* monoclinic Ca₂SnGeTe₄ (P2/m), V_Ca⁰ defect (site 2 of 2), 32-site supercell: HSE12 calculated widest gap near the Fermi level 1.494 eV
* triclinic MnCl₂Br₂ (P1̄), Re_Mn defect, 1 of 6 replaced: GW (G₀W₀@r2SCAN) calculated widest gap near the Fermi level 1.064 eV, calculated gap between filled and empty levels 1.064 eV
* trigonal Sc₂In₃Ga₃N₈ (P3m1), V_In⁰ defect (site 1 of 3), 48-site supercell: RS-DDH calculated widest gap near the Fermi level 0.626 eV, calculated gap between filled and empty levels 0.626 eV, net spin moment of the cell 3 μB, largest spin moment on one atom 0.663 μB
* silicon diphosphide (SiP₂), S_P defect (site 2 of 4) in a sheet, 1 of 32 replaced: DFT (PBEsol) calculated widest gap near the Fermi level 1.084 eV, calculated gap between filled and empty levels 0.000 eV
* RbAu3Si (R3): HSE06 hybrid DFT calculated widest gap near the Fermi level 0.290 eV, calculated gap between filled and empty levels 0.290 eV
* monoclinic W₃MoS₂Se₆ (Cm): r2SCAN+rVV10 calculated widest gap near the Fermi level 1.085 eV, calculated gap between filled and empty levels 1.085 eV
* chalcopyrite ZnSiAs2 (I-42d), Ti substituting for Si, 25% Ti: HSE06 hybrid DFT calculated widest gap near the Fermi level 1.530 eV, calculated gap between filled and empty levels 1.530 eV [measured: undoped ZnSiAs2 (chalcopyrite, I-42d): band gap 1.7 eV (298 K)]
* monoclinic Ca₄PBr₅ (C2/m), Sb_P defect, 1 of 4 replaced: DD-r2SCANH calculated widest gap near the Fermi level 3.825 eV, calculated gap between filled and empty levels 3.825 eV
* orthorhombic Cd₂HgZnTe₄ (Pmm2), Se_Te defect (next to 2 Cd, 1 Hg and 1 Zn), 1 of 16 replaced: PBE0 calculated widest gap near the Fermi level 1.823 eV, calculated gap between filled and empty levels 1.823 eV
* orthorhombic Hf₂SnGeO₈ (Pmmm): GW (G₀W₀@r2SCAN) calculated widest gap near the Fermi level 3.590 eV, calculated gap between filled and empty levels 3.590 eV
* monoclinic SnGeSb₄Te₈ (Pm): rVV10 calculated widest gap near the Fermi level 0.224 eV, calculated gap between filled and empty levels 0.224 eV
* orthorhombic silver tricyanomethanide (AgC₄N₃) (Ima2): HSE06+D3(BJ) calculated widest gap near the Fermi level 4.832 eV, calculated gap between filled and empty levels 4.832 eV
* orthorhombic Sr₁₁LuO₂₄ (Amm2): rMS-RPBEl calculated widest gap near the Fermi level 1.712 eV, calculated gap between filled and empty levels 1.634 eV
* monoclinic MgZrTiO₅ (Cm), Ti_Zr⁰ defect (site 1 of 2), 48-site supercell: DD-r2SCANH calculated widest gap near the Fermi level 5.546 eV, calculated gap between filled and empty levels 5.546 eV
* triclinic HfTiS₃Se (P1̄), Zr_Hf defect (site 1 of 2), 1 of 4 replaced: HSE06+D3(BJ) (remark: doubtful: the cells may differ in a second way, such as a distortion that only some of them made, so their differences needn't come from the stated change) calculated widest gap near the Fermi level 0.740 eV, calculated gap between filled and empty levels 0.740 eV
* triclinic KAuCdSe₂ (P1̄), V_Se⁰ defect, 30-site supercell: HSE06 hybrid DFT calculated widest gap near the Fermi level 2.380 eV, calculated gap between filled and empty levels 2.380 eV
* monoclinic La₂ScAlO₆ (P2₁/c), Pb_Al defect, 1 of 4 replaced: B3LYP calculated widest gap near the Fermi level 2.413 eV, calculated gap between filled and empty levels 1.088 eV, net spin moment of the cell 1 μB, largest spin moment on one atom 0.230 μB
* SrB2C2 (I4/mcm), Ge substituting for B, 1 in 16: PBEsol+D3(BJ) calculated widest gap near the Fermi level 0.286 eV, calculated gap between filled and empty levels 0.000 eV
* orthorhombic AlB₂P₃ (Pmm2): evGW0@PBEsol calculated widest gap near the Fermi level 1.099 eV, calculated gap between filled and empty levels 1.099 eV
* monoclinic Ag₂Al₂STe₃ (C2), Br_S defect, 1 of 4 replaced: DFT-LDA calculated widest gap near the Fermi level 0.865 eV, calculated gap between filled and empty levels 0.000 eV
* YGaO3 (C2/c), Cl substituting for O (site 1 of 3), 1 in 24: HSE06 hybrid DFT calculated widest gap near the Fermi level 3.064 eV, calculated gap between filled and empty levels 1.193 eV, net spin moment of the cell 1 μB, largest spin moment on one atom 0.072 μB
* trigonal Mo₂S₃Te (P3̄m1), V_Te⁰ defect, 36-site supercell: HSE06+D3(BJ) calculated widest gap near the Fermi level 0.354 eV, calculated gap between filled and empty levels 0.354 eV
* Ti2Pt2InBi (Fdd2), Ag substituting for Pt, 1 in 8: r2SCAN meta-GGA calculated widest gap near the Fermi level 0.415 eV, calculated gap between filled and empty levels 0.151 eV
* Bi5SbSe3Te6, neutral Te vacancy (site 5 of 6) in a sheet, 30-atom cell: HISS+SOC calculated widest gap near the Fermi level 0.259 eV, calculated gap between filled and empty levels 0.259 eV